With r2SCAN, we obtain for Ba4Pt11In (R3m) an energy of formation of -0.75 eV/atom. With r2SCAN+rVV10, we obtain for tetragonal Bi2Nd3O2 (I4/mmm, tetragonal) a spin polarisation of the current, negative for the minority spin of 0.00 %, a root-mean-square Fermi velocity of 5.83 10⁵ m/s, a lowest plasma frequency of any direction of 0.31 eV, a resistivity times mean free path of 25.5 10⁻¹⁶ Ω m², a resistivity times mean free path, along the best axis of 17.1 10⁻¹⁶ Ω m² and a highest plasma frequency of any direction of 4.51 eV. Calculations on rhombohedral rhodium monotelluride (RhTe) (R-3m, rhombohedral) with vdW-DF-cx yield a density of 8.75 g/cm³, an energy above competing phases of 201 meV/atom and a states at Fermi level of 0.98 per eV per atom. With r2SCAN, we obtain for the cubic NdSr3O4 (100) surface (Pm-3m, cubic) a surface energy of 0.58 J/m2. Calculations on rhombohedral MnMgNa2F6 (R3, rhombohedral) with r2SCAN+U, with HSE06's ε∞ yield a highest vibration at Γ, with the longitudinal shift of 550 cm⁻¹ and a polar coupling factor 1/ε∞ − 1/ε0 of 0.351. Calculations on cubic Zn6Ru (Fm-3m, cubic) (nonmagnetic calculation) with r2SCAN yield a shear modulus of 54.7 GPa and a Young's modulus of 143 GPa. Calculations on PbZrO3 (R-3) with r2SCANh (remark: without LO-TO splitting) yield a top optical phonon of 667 cm-1. With r2SCANh, we obtain for orthorhombic indium titanate (In2TiO5) (Pnma, orthorhombic) an electronic permittivity of 4.66, a lowest optical vibration at Γ of 72 cm⁻¹ and a highest vibration at Γ, with the longitudinal shift of 863 cm⁻¹. With HSE06, we obtain for rhombohedral Zn2CuLuTe4 (R3m, rhombohedral) (carriers: electrons) a least vertical distance from the electrons' band to the next, near its edge, in HSE06 of 1.31 eV, a least vertical distance from the electrons' band to the next, near its edge, in HSE06, up to 5 eV of 1.31 eV and a limited density-of-states mass of the electrons in HSE06 of 1.51 mₑ. Calculations on the tetragonal Al2HfGe (101) surface (I4/mmm, tetragonal) with r2SCAN yield a surface energy of 1.34 J/m2. Calculations on the rhombohedral Mo4Ti3C7 (01-12) surface (R3m, rhombohedral) with r2SCAN yield a surface energy of 2.92 J/m2. With r2SCAN, we obtain for CeBi6O12 (P1) (temperature: 300) a lattice thermal conductivity along c at 300 K by the Boltzmann equation in r2SCAN of 1.68 W/(m K). Calculations on Sc7Ti4N12 (C2/m) with r2SCAN yield a density of 4.42 g/cm³, an energy above competing phases of 35 meV/atom, a cohesive energy of 6.52 eV/atom and a states at Fermi level of 0.12 per eV per atom. Calculations on tetragonal lithium aluminum disulfide (LiAlS2) (I-42d, tetragonal) with r2SCAN yield an energy of formation of -1.47 eV/atom. With Boltzmann equation in r2SCAN+rVV10, we obtain for triclinic In3AuTe5 (P1, triclinic) a share of the lattice thermal conductivity that is tunnelling between modes at 300 K by the Boltzmann equation in r2SCAN of 19.14 %, a ratio of the best direction's lattice thermal conductivity to the worst's at 300 K by the Boltzmann equation in r2SCAN of 1.44, a lattice thermal conductivity in its worst direction at 300 K by the Boltzmann equation in r2SCAN of 0.36 W/(m K), a mean width of the phonons, as a share of their frequency, at 300 K by the Boltzmann equation in r2SCAN of 5.94 % and a mean lattice thermal conductivity in r2SCAN with dispersion forces at 300 K of 0.45 W/(m K). With r2SCAN, we obtain for BaOs4B4 (P42/n) a volume of 13.3 Å³/atom. With r2SCAN+rVV10, we obtain for rhombohedral MgSiB2O6 (R-3, rhombohedral) a volume of 8.1 Å³/atom. With RPBE, we obtain for the (110) surface of MgPtSn (F-43m) an adsorption energy of H by RPBE of -0.01 eV, an adsorption energy of CO by RPBE of -0.84 eV and an adsorption energy of H less that of CO by RPBE of 0.83 eV. Calculations on rhombohedral Be5Se4S (R3m, rhombohedral) with HSE06 yield a calculated band gap of 3.18 eV. With r2SCAN, we obtain for trigonal Sn5BaRb12I12 (P3m1, trigonal) a volume of 47.1 Å³/atom. Calculations on monoclinic Co5CaO10 (C2/c, monoclinic) with r2SCAN+U yield a net moment of 0.00 μB/atom. With r2SCAN+U, we obtain for tetragonal Ni2SrBa6O9 (I4mm, tetragonal) a bulk modulus of 87 GPa. With HSE06, we obtain for cubic CdYbCs2F6 (Fm-3m, cubic) a calculated band gap of 0.76 eV. Calculations on triclinic Ba2RuC18H18Cl6 (P-1, triclinic) with r2SCAN+rVV10 yield a bulk modulus of 45 GPa.